| formula | space group | functional | result |
|---|---|---|---|
| rhombohedral Ba$_{3}$Bi$_{4}$O$_{9}$ | R32 | GW (G0W0 from PBEsol) | calculated smallest direct gap 2.318 eV |
| orthorhombic AcBa$_{2}$I$_{2}$LaO$_{4}$ | Amm2 | HSE | calculated smallest direct gap 4.724 eV; median energy of the optical transitions 8.573 eV |